HSE06 hybrid DFT gives triclinic Cu₃Na₃P₂Se₈ in P1 a theoretical band gap E_g of 2.1 eV.
r2SCAN meta-GGA predicts that the monoclinic GaLa₄Sb(100) surface in C2/c (8.2 Å thick film) has an electronic DOS in a window of about ±0.2 eV centered on the Fermi energy of 1.286 states/eV per atom.
vdW-DF2 gives the (11-20) surface of Y2NiZnO6 in R-3 (5.4 Å film) an E_vac − E_VBM of 6.5 eV.
HSE06 hybrid DFT predicts that cubic Ca₃PBr₃ in Pm3̄m has a bulk modulus B_0 of 39 GPa.
MACE-MPA-0 (machine-learned potential) predicts that tetragonal FeRh₄ in I4/mmm has a V/N of 14 Å^3/atom.
r2SCAN meta-GGA predicts that Al substituting for Au in TiAu4 in I4/m (6.25% Al) (remark: doubtful: the average over energy may be far from the value at the Fermi level itself, and can even change the other way) has an electronic DOS in a window of about ±0.4 eV centered on the Fermi energy of 0.688 states/eV per atom.
HSEsol predicts that the (11-20) surface of MgBe2P2 in P-3m1 (10.9 Å film) has a theoretical band gap E_g of 1.6 eV.
r2SCAN meta-GGA predicts that the monoclinic AgMo₅(100) surface in P2/m (10.7 Å thick film) has a ⟨d_NN⟩ of 2.557 Å, a height difference between the highest and lowest nuclei in the film of 9.384 Å and a shortest nearest-neighbor distance of 2.362 Å.
HSE06 hybrid DFT gives the trigonal Zn₂MgSSe₂(112̄0) surface in P3m1 (8.0 Å thick film) an E_vac − E_VBM of 6.6 eV.
TASK predicts that a neutral Sc vacancy (site 1 of 3) in Y3Sc4InN8 in P-4m2 (32-atom cell) has a net spin magnetic moment per cell of 2.907 μ_B and a maximum atom-resolved spin moment of 0.302 μ_B.
TASK predicts that the orthorhombic YBO₂Se(100) surface in Cmc2₁ (5.6 Å thick film) has an EA of 1.0 eV.
HSE12 gives the tetragonal AlTlPo₂(101) surface in I4/mcm (5.4 Å thick film) a theoretical E_g^dir of 1.786 eV.
EAM (force field) predicts that cubic Al₂AgCo in Fm3̄m (remark: without LO-TO splitting) has a highest Γ-point phonon frequency of 218 cm⁻¹.
TPSS predicts that the orthorhombic ordered Sn₀.₅Ge₀.₅O₂(100) surface in Pmmm (7.6 Å thick film) has an EA of 5.8 eV.
DFT (PBEsol) gives orthorhombic Ga₄Cu₂YCa in Amm2 a bulk modulus B_0 of 83 GPa.
N12 gives a neutral Si vacancy in HfGe2SiO8 in Pm (48-atom cell, from the pure elements) (remark: doubtful: it includes the strain energy of another functional's geometry) an energy of formation of 13.4 eV.